When the band of the symmetric Mo-C stretch of CH2 bonded to C and three Mo (mixed with the skeletal bend at Mo bonded to C and 10 Mo; one mode per cell) at the reacting site after the step Et* → CH2=CH2* + H* (earlier: Et is adsorbed alone) on uncovered (110) face of molybdenum (simulation cell of 1.1 nm²) is calculated with rev-vdW-DF2 (remark: the product may have lower forms), the mean bond length ⟨r⟩ of the stretching bonds is 2.393 angstrom.

We ran HSE06 on Ni at the Al position (Ni_Al) in alpha-aluminum oxide (charge 0, spin 1/2, about C1 symmetry, nucleus: O with 3 Al at 1.84 to 1.94 Å and 1 Ni at 1.94 Å, 1.94 Å from the atom with the most spin) (remark: the sign means little, as η is near 1) and found that its ¹⁷O nuclear quadrupole coupling e²Qq/h is -3.29 MHz and its η_EFG is 0.99.

We ran RPBE//rev-vdW-DF2 on the reaction Pt(acac)2(g) + 3/2 SiH4(g) → Pt(s) + 3/2 SiH3OC(CH3)(CHC(CH3)(O))(g) + 1/2 CH3C(CH2)OH(g) + 1/4 C2H4(g) + 1/2 HCHO(g) (acac: acetylacetonate) (remark: this method missed its lab check, putting depositions too far uphill) and found that its ΔE_elec of reaction is -0.80 eV, its free energy of reaction, ΔGr, at 200 °C and a partial pressure of 1 bar for each gas is -1.17 eV, its free energy of reaction, ΔGr, at 300 °C and a partial pressure of 1 bar for each gas is -1.26 eV and its free energy of reaction, ΔGr, at 400 °C and a partial pressure of 1 bar for each gas is -1.35 eV.

When C at the O position (C_O) in polar orthorhombic hafnia (Pca2_1, #29) (O site, CN = 3 (Hf), d_avg = 2.10 Å, M = 1 μB (q = +1), 0 μB (q = 0), metastable at q = +1) is calculated with r2SCAN (remark: such values missed their lab check), the PL FWHM (0 K, electron capture, initial charge +1) is 0.49 eV and the emission FWHM at 0 K for hole capture in charge state 0 is 0.50 eV.

We ran rev-vdW-DF2//r2SCAN+rVV10 on the removal of one surface atom as Zr(g) on S-covered ZrN(100) at a coverage of 9.5 S atoms/nm², starting from the clean surface (cell area 0.84 nm²) (remark: not checked against measurements; a rebuilt layer, which a real surface needn't reach; an upper bound; the slab may be too thin) and found that its removal energy at the easiest site found, with any ligands taken from the surface is 11.60 eV.

When a zero-bias MIM junction of FE HfO2(111) (Pca2_1) with Ru(0001) on both sides (6 cation planes thick, hcp Ru strained to fit the film, abrupt single-domain model, polarization counted from cubic fluorite, with 1/2 N added for each outermost cation at its top interface) is calculated with PBEsol on r2SCAN+rVV10 geometries (remark: not checked against measurements), the difference in electron barrier height averaged over both contacts (upward minus downward polarisation) is -0.05 eV and the areal energy difference ΔE/A (polarised up minus polarised down) is -0.42 J/m^2.

When a pair made of Cl at the C position and the O interstitial (Cl_C–O_i) in 4H-silicon carbide (P6_3mc, #186) (4H polytype, charge -1, on the C site with 4 Si at 1.89 Å, atom: Cl with 4 Si at 2.08 to 2.55 Å and 1 O at 2.31 Å, part of the defect) is calculated with r2SCAN ΔSCF (remark: such values missed their lab check, which had only other elements), the Cl 2p core-level binding energy shift relative to substitutional Cl on the C site in charge state +3 is -3.54 eV, the initial-state contribution to the Cl 2p core-level shift relative to substitutional Cl on the C site in charge state +3 is -3.59 eV and the final-state relaxation contribution to the Cl 2p BE shift (reference: Cl on the C sublattice at charge +3) is 0.05 eV.

When Si on Y's site next to a vacancy of O in cubic Y2O3 (Ia-3) (charge -3, C1 symmetry) is calculated with HSE06 at r2SCAN's lattice, the Si-O bond distance at the defect site is 1.769 angstrom.